Calculated properties

1. berndtite (SnS2) (space group P-3m1, no. 164), nanosheet, thickness of 3 layers: PBE+D3(BJ) conduction band minimum below the vacuum level 5.21 eV; vs measured: SnS2 (P-3m1): electron affinity = 4.16 eV (single crystal, 300 K, slight surface contamination, possible band bending, XPS and IPES)
2. ZnHgTe2 (space group R3m), (11-20) surface, 11.3 Å film: PBEsol+U conduction band minimum below the vacuum level 4.33 eV
3. Ga-Bi compound GaBi, (110) thin film, ~13 Å thick, outermost Bi replaced by Sb: PBE conduction band minimum below the vacuum level 4.07 eV
4. MgCd2O3 (magnesium cadmium oxide) (space group P3m1, no. 156), (11-20) facet, t_film = 6.9 Å: HSE06@PBE conduction band minimum below the vacuum level 4.50 eV